1. TiN (titanium nitride), (110)-cut slab, ~9 Å thick, outermost Ti replaced by Cr: DFT (PBE) E_vac − EF 4.3 eV
2. RuCoSi2 (001) [P2_1], slab thickness = 4.6 Å: DFT (PBEsol) E_vac − EF 4.7 eV
3. TaNb, (010)-cut slab, ≈14-Å-thick layer, film plane {110} in the underlying cubic frame, outermost Nb exchanged for Ti: DFT (PBEsol) E_vac − EF 4.6 eV
4. TiTaCN (11-20) [R3m], slab thickness = 4.6 Å: BLYP E_vac − EF 3.3 eV
5. AuGa2, (111)-cut slab, approximately 7 Å thick: DFT (r2SCAN) E_vac − EF 4.2 eV
6. η2-AlCu (100) [C2/m], slab thickness = 10.8 Å: DFT (PBEsol) E_vac − EF 4.1 eV
7. alpha-tungsten (111), slab thickness = 7.3 Å: r2SCAN+rVV10 E_vac − EF 4.4 eV [expt.: work function = 4.49 eV (bcc, (111) face, mean of 11 values, field emission)]
8. B1 hafnium nitride (001), slab thickness = 11.3 Å: DFT (PBE) E_vac − EF 2.2 eV [expt.: HfN (Fm-3m): work function = 3.7 eV]
9. Cu2Sb-type manganese aluminum germanide (100), slab thickness = 3.8 Å: DFT (PBE) E_vac − EF 4.5 eV
10. hcp Au [P63/mmc], (0001) surface, 7.3 Å film: DFT (PBEsol) (remark: doubtful: the k-mesh, or the interpolation on it, may be too coarse) E_vac − EF 5.3 eV [expt.: Au (phase not stated): work function = 5.1 eV (typical value, very clean surface)]
11. Nd2CuO4 [I4/mmm], (100) surface, 5.8 Å film: DFT (PBEsol) E_vac − EF 3.3 eV
12. Co (cobalt) [Fm-3m], (001) slab, slab thickness = 12.1 Å: revPBE E_vac − EF 4.2 eV [expt.: Co (fcc, Fm-3m): work function = 5 eV]
13. WMoB4 (11-20) [R3m], slab thickness = 6.0 Å: DFT (PBE) E_vac − EF 4.9 eV
14. LiRhAl2 (110) [Fm-3m], slab thickness = 12.7 Å: DFT (r2SCAN) E_vac − EF 4.3 eV
15. Ti2GeSi3 (100) [C2], slab thickness = 4.2 Å: DFT (r2SCAN) E_vac − EF 4.3 eV
16. Ru2GeSi [P21], (100) surface, 4.8 Å film: DFT (r2SCAN) E_vac − EF 4.5 eV